Simulation summary

At the SOGGA level, YAlCO [R$\bar{3}$m, no. 166] shows an electron band mass of 0.36 m_0. According to LDA (VWN), TiSiC$_{2}$ [P$\bar{4}$m2, no. 115] (remark: doubtful: the gap is so narrow that the bands may be inverted) has an electron band mass of 0.46 m_0. According to r2SCAN+D3(BJ)-ATM, Fr$_{2}$CuAgTiSe$_{4}$ [C222, no. 21] has an electron band mass of 0.97 m_0. According to r²SCAN, SnHgZn$_{3}$S$_{3}$Te$_{2}$ [Cm, no. 8] (remark: doubtful) has an electron band mass of 0.69 m_0. At the rev-vdW-DF2 level, Cu3Sc3SeS5 [P31m] (remark: doubtful) shows an electron band mass of 1.32 m_0. At the vdW-DF2 level, Sr$_{2}$Sc$_{2}$Si$_{2}$PN$_{5}$ [P1, no. 1] shows an electron band mass of 2.01 m_0. According to HSE06, tripotassium vanadate [Imm2, no. 44] has an electron band mass of 0.70 m_0. At the PBEsol level, CaSc$_{2}$SnO$_{6}$ [R3, no. 146] shows an electron band mass of 0.57 m_0. At the PBEsol level, half-Heusler TiCoSb [F-43m] (+1.5% biaxial strain in the (001) plane) (remark: doubtful) shows an electron band mass of 2.20 m_0. According to PBEsol, MgHgO2 [C2/c] has an electron band mass of 0.47 m_0. According to AM05, MgIn$_{2}$GeN$_{4}$ [I$\bar{4}$2m, no. 121] has an electron band mass of 0.11 m_0. At the PBEsol+D3(BJ) level, GeSeSO8 [Cm] shows an electron band mass of 0.70 m_0. According to LMBJ, calcium indium sulfide [Cccm, no. 66] has an electron band mass of 0.38 m_0. According to LDA, Al$_{2}$BiSbO$_{8}$ [Cmmm, no. 65] has an electron band mass of 0.22 m_0. According to rVV10, Pb2SO [Pmc21] has an electron band mass of 0.43 m_0. According to r²SCAN, Ca$_{2}$GeSe$_{4}$ [Ama2, no. 40] has an electron band mass of 0.44 m_0. At the PBEsol level, Ag$_{2}$PbGeCl$_{6}$ [R3, no. 146] shows an electron band mass of 0.88 m_0. According to LDA, AlGaO₆Si₂ [P31m] has an electron band mass of 1.13 m_0. According to TASK, GaAl$_{6}$P$_{4}$As$_{3}$ [R3m, no. 160] has an electron band mass of 0.32 m_0. According to HSE06, MnHgCl$_{2}$ [C2/m, no. 12] (remark: doubtful: it relaxed to a cell whose proportions differ from the given one's by over 8%) has an electron band mass of 1.80 m_0. According to PBEsol, MgZnHgO3 [P2/m] has an electron band mass of 0.32 m_0. According to vdW-DF3-opt2, Cd$_{3}$NCl$_{2}$I [Pm, no. 6] has an electron band mass of 0.16 m_0. At the rev-vdW-DF2 level, Cs$_{3}$Rb$_{3}$Au$_{4}$I$_{2}$ [C2/m, no. 12] shows an electron band mass of 0.49 m_0. According to PBEsol, gallium niobate [Pnc2, no. 30] (remark: doubtful) has an electron band mass of 1.48 m_0.